r2SCAN gives monoclinic IrO(PO<sub>4</sub>) (C2/c) a nearest-neighbour P–O distance of 1.53 Å and a nearest-neighbour Ir–O distance of 1.86 Å.
r2SCAN gives BaZn2O3 (Immm) (at 300 K) a frequency at 50% cumulative lattice thermal conductivity for 100 nm grains of 83 cm⁻¹ and a frequency at 90% cumulative lattice thermal conductivity for 100 nm grains of 308 cm⁻¹.
r2SCAN predicts that Ag2GaAlO4 (I-4) has an ω<sub>LO</sub>,max of 826 cm⁻¹.
r2SCAN predicts that cubic Ni<sub>2</sub>Zn<sub>11</sub> (I-43m) has a free-carrier plasma frequency of 4.6 eV, an rms Fermi velocity √⟨v_F²⟩ of 1.07 ×10⁶ m/s, an ω<sub>log</sub> of 13 meV, an α²F(ω)/ω-weighted RMS phonon energy of 16 meV, an electron-phonon coupling constant λ times mean square phonon energy of 38 meV² and a phonon energy at 50% of the integrated e-ph coupling strength λ of 14 meV.
r2SCAN predicts that tetragonal YCu<sub>2</sub>Si<sub>2</sub> (I4/mmm) has a resistivity at room temperature with current parallel to a of 10 μΩ·cm and a c-axis resistivity at room temperature of 9.6 μΩ·cm.
HSE06 gives monoclinic NaMg(SO<sub>4</sub>)F (C2/c) a high-frequency dielectric constant ε<sub>∞</sub> of 2.24, a real part of the refractive index of 1.50, a birefringence Δn of 0.016, an electronic zero-frequency reflectivity R(0) of 0.040 and an electronic polarizability volume of 6.39 Å³ per formula unit.
r2SCAN and r2SCAN+rVV10 predicts that SnHgRb2Te4 (No. 121) (remark: signs depend on the cell's orientation) has an EO coefficient r41 of 8.40 pm/V and an EO coefficient r63 of 7.96 pm/V.
r2SCAN gives Al2SiO5 (Pnnm) a slope of the VB edge energy vs. temperature at room temperature in a fixed cell of 0.44 meV/K, a shift of the valence band top due to zero-point vibrations in a fixed cell of 555 meV and an electron–phonon renormalisation of the valence band maximum at room temperature with fixed lattice parameters of 608 meV.
r2SCAN gives cubic Zn<sub>4</sub>OS<sub>3</sub> (P-43m) an ω<sub>LO</sub>,max of 437 cm⁻¹.
r2SCAN predicts that CaMg2P2 (P-3m1) has an average on-site IFC (Ca) of 70 N/m, an average on-site IFC (Mg) of 102 N/m and an average on-site IFC (P) of 124 N/m.
r2SCAN + spin-orbit coupling gives holes in orthorhombic chromic anhydride (CrO<sub>3</sub>) (Ama2) a Seebeck coefficient at 900 K and a carrier concentration of 1e+18 cm⁻³ of 840 μV/K, a Seebeck coefficient at 900 K and a carrier concentration of 1e+19 cm⁻³ of 642 μV/K, a Seebeck coefficient at 900 K and a carrier concentration of 1e+20 cm⁻³ of 444 μV/K and a Seebeck coefficient at 900 K and a carrier concentration of 1e+21 cm⁻³ of 246 μV/K.
HSE06 + spin-orbit coupling predicts that holes in TlF (Pbcm) has a Seebeck coefficient at 900 K and a carrier concentration of 1e+18 cm⁻³ of 857 μV/K, a Seebeck coefficient at 900 K and a carrier concentration of 1e+19 cm⁻³ of 659 μV/K, a Seebeck coefficient at 900 K and a carrier concentration of 1e+20 cm⁻³ of 461 μV/K and a Seebeck coefficient at 900 K and a carrier concentration of 1e+21 cm⁻³ of 265 μV/K.
r2SCAN predicts that monoclinic BiWSbO<sub>6</sub> (C2) (remark: signs depend on the cell's orientation) has an e<sub>34</sub> component of the piezoelectric stress tensor of -2.73 C/m² and an e<sub>36</sub> component of the piezoelectric stress tensor of 0.12 C/m².
r2SCAN predicts that the Sb 3d core level of tetragonal Nb<sub>5</sub>GaSb<sub>2</sub> (I4/mcm) (reference: antimony, in space group 166) has an electron binding energy with the Fermi level taken as zero of 528.16 eV, a BE shift of -0.04 eV, an initial-state term of the binding energy shift ΔE<sub>B</sub> of -0.30 eV and a final-state contribution to the CLS of 0.25 eV.
PBEsol + spin-orbit coupling predicts that cubic MgCuSn (F-43m) has a median phonon energy weighted by contribution to the resistivity at 77 K of 14 meV.
r2SCAN+rVV10 gives cubic InGa<sub>7</sub>Sb<sub>8</sub> (F-43m) (at 300 K) a cubic force at classical thermal amplitudes (% of harmonic) of 18 and a 4ph percentage of the scattering rate of heat-carrying modes of 17.